DFT results

Compound; Case; Method; Shortest Ru–O bond length (central atom to ligand) [Å]; Largest Ru–O separation between centre and ligand [Å]; Smallest O–Ru–O bond angle [deg]; Largest ∠O–Ru–O [deg]
gaseous RuO2(OH)⁺; singlet, cation of: hydroxodioxoruthenium; ωB97X-D3(BJ); 1.622; 1.768; 116; 117